Within HSE06, Cs2ZrAg2Po4 in C222 is found to have a calculated minimum direct band gap of 1.91 eV, a calculated E_g^SOC of 1.52 eV and a calculated smallest direct gap including spin–orbit coupling (SOC) of 1.75 eV.
Within r2SCAN+rVV10, Sb2TeSe2 in Pnma is found to have a calculated minimum direct band gap of 0.31 eV and a calculated E_g^SOC of 0.20 eV.
Within r2SCAN, AgNb3O8 in P21/c is found to have a calculated minimum direct band gap of 2.22 eV.
RbEuZrF7 in Cmcm was studied in HSE06, where its calculated minimum direct band gap equals 2.50 eV.
CoIrF6 in R-3 was studied in HSE06, where its calculated minimum direct band gap equals 2.00 eV.
Within HSE06, RbAtF in I4/mmm is found to have a calculated minimum direct band gap of 1.92 eV, a calculated E_g^SOC of 1.21 eV and a calculated smallest direct gap including spin–orbit coupling (SOC) of 1.21 eV.
Within HSE06, Cu2MgI4 in P-42m is found to have a calculated minimum direct band gap of 3.37 eV, a calculated E_g^SOC of 3.14 eV and a calculated smallest direct gap including spin–orbit coupling (SOC) of 3.14 eV.
Within r2SCAN+rVV10, CsSrNdBr6 in P-31c (remark: 4f levels left out) is found to have a calculated minimum direct band gap of 4.96 eV.
Ba4As2O in Cmce was studied in HSE06, where its calculated minimum direct band gap equals 1.38 eV and its calculated E_g^SOC equals 1.32 eV.
Within HSE06, Na2PtO2 in Immm is found to have a calculated minimum direct band gap of 3.26 eV, a calculated E_g^SOC of 2.99 eV and a calculated smallest direct gap including spin–orbit coupling (SOC) of 3.14 eV.
Within HSE06, K2HgAcF8 in P-1 is found to have a calculated minimum direct band gap of 2.38 eV and a calculated E_g^SOC of 2.12 eV.
Rb2NiCo2S4 in Fmmm was studied in HSE06, where its calculated minimum direct band gap equals 2.32 eV.
CsZn2PuBr8 in R-3 was studied in HSE06, where its calculated minimum direct band gap equals 3.22 eV.
Within HSE06, Ca2AgP in P21/m is found to have a calculated minimum direct band gap of 0.82 eV and a calculated E_g^SOC of 0.38 eV.
Within r2SCAN+U, Na2CoH2F8 in C2/m is found to have a calculated minimum direct band gap of 2.22 eV.
Within HSE06, half-Heusler HfRhSb in F-43m is found to have a calculated minimum direct band gap of 2.18 eV, a calculated E_g^SOC of 1.45 eV and a calculated smallest direct gap including spin–orbit coupling (SOC) of 2.15 eV.
Within HSE06, LuBr3 in C2/m is found to have a calculated minimum direct band gap of 5.08 eV, a calculated E_g^SOC of 4.89 eV and a calculated smallest direct gap including spin–orbit coupling (SOC) of 5.03 eV.
Within HSE06, AgCuPO4 in Pbca is found to have a calculated minimum direct band gap of 3.18 eV.
Within HSE06, LiAg3TiSe4 in P-43m is found to have a calculated minimum direct band gap of 2.48 eV and a calculated E_g^SOC of 2.09 eV.
CaBeB14 in Imma was studied in HSE06, where its calculated minimum direct band gap equals 1.97 eV and its calculated E_g^SOC equals 1.42 eV.
TaFeRuGa in F-43m was studied in HSE06, where its calculated minimum direct band gap equals 1.45 eV, its calculated E_g^SOC equals 1.03 eV and its calculated smallest direct gap including spin–orbit coupling (SOC) equals 1.37 eV.
Within HSE06, Ba2SrBiO6 in R-3 is found to have a calculated minimum direct band gap of 0.43 eV.
Ca2LaFe2GaO8 in Pm was studied in HSE06, where its calculated minimum direct band gap equals 3.56 eV.
MoBr3 in P6_3/mcm was studied in HSE06, where its calculated minimum direct band gap equals 3.18 eV.